We ran r2SCAN+rVV10 on the etch step (*O)2SiF2 + Cl(g) → (*O)SiClF2 + *O• (Cl• breaking the Si-O back bond, from the Si side; once the site has reacted with 1 HF) on amorphous SiO2 with 4.1 F per nm² (at a site where one Si atom starts bonded to F at 1.56, F at 1.57, O at 1.60, O at 1.60 Å, 1.45 nm² cell) (remark: one patch of a glass that a learned potential made; one site of one small amorphous model; the surface is metastable, as it has a lower form) and found that its Si-Cl separation at the saddle point (bond formed in the reaction) is 2.07 Å, its Si-O separation at the saddle point (bond broken in the reaction) is 2.28 Å and its ω_imag at the TS, lower bound on its absolute value is 84 1/cm.
We ran ωB97X-D3(BJ) on the gas-phase reaction Hf(CH3O)3Cp + HOSiH2OSiH2OH → Hf(OSiH2OSiH2OH)(CH3O)3 + CpH (second reactant: a molecular model of a pair of neighbouring silanols; surface modeled: silica) and found that its length of the first reactant's hafnium–carbon bond undergoing reaction is 2.51 Å, its Mayer bond order of the reacting Hf-C bond in the first reactant is 1.56, its Hirshfeld charge of Hf in the first reactant is 0.73 e, its H–O interatomic distance for the bond undergoing reaction in the second reactant is 0.97 Å and its Mayer bond order of the reacting H-O bond in the second reactant is 0.93.
We ran r2SCAN on amorphous indium zinc oxide (5:1 In:Zn) with one O replaced by Cl (site-averaged) (remark: a learned potential made the glass; not checked against measurements; some sites trap no further electrons; some of its traps are shallow in r2SCAN, and may ionise in a larger cell) and found that its (+/-) defect level below the bottom of the conduction band is -1.70 eV.
When the reaction Ru(EtCp)2 → Ru(EtCp)* + EtCp* (Ru(EtCp)2 = bis(ethylcyclopentadienyl)ruthenium) on bare Ru(0001) (1.01 nm² cell) is calculated with optB88-vdW//r2SCAN+rVV10 (remark: r2SCAN+rVV10 missed its lab check on barriers; a higher saddle may lie on the way; a structure isn't fully relaxed), the ΔETS (vs. separated reactants) is -0.71 eV.
When the reaction SiMe2(nOct)(NMe2) → SiMe2(nOct)* + NMe2* (SiMe2(nOct)(NMe2) = (dimethylamino)dimethyl(octyl)silane) on non-crystalline Al2O3 with 7.2 surface OH groups per square nanometer (surface cell area 2.22 nm²) is calculated with r2SCAN+rVV10 (remark: this method missed its lab check on barriers; a lower path may exist; crowded by its periodic images; one patch of a glass that a learned potential made; the slab has a lower form), the activation barrier from the adsorbed state is 2.24 eV.
We ran HSE06 on r2SCAN+rVV10 geometries on antipolar orthorhombic (Pbca) ZrO2 with Ni on 6.25% of the cation sites and compensating vacancies on 3.12% of the O sites (stress-free, one quasi-random Zr30Ni2O62 cell) (remark: not checked against measurements) and found that its offset of the highest occupied level from that of the polar Pca2_1 phase, aligned at the anions is -0.23 eV and its CBO with respect to the polar Pca21 phase, aligned at the anions is -0.21 eV.
We ran PBEsol on rescaled r2SCAN geometries on a neutral Ni vacancy (V_Ni) in cubic Ni3Si (Pm-3m, no. 221) (with pure nickel as the reservoir for the removed atom) (remark: not checked against measurements) and found that its formation energy E_f is 1.72 eV.
We ran r2SCAN-D4/SMD//B3LYP-D4 with 12 explicit outer waters on the addition of H2O to aqueous [SbCl(OH)2] with loss of H⁺ to form [SbCl(OH)3]⁻ (remark: the same calculation in ωB97M-V/SMD missed its lab check; the method's mean absolute error on like measurements is 2.6 log units) and found that its pKa value at 25 °C is 1.0.